formula	system	theory	remark	binding energy Eb of the bromine 3d5/2 level with respect to the vacuum level of the surface without adsorbates (calibrated to one measured line) [eV]
bare monoclinic ZrO2(-111)	Br atom (bonded to 2 Zr of the surface) of reacted Br2 (split into Br (on Zr) and Br (on O and Zr)), coverage 0.75 per nm²	r2SCAN ΔSCF on r2SCAN+rVV10 geometries	its lab check passed, but had no case like this; other products may be lower	73.45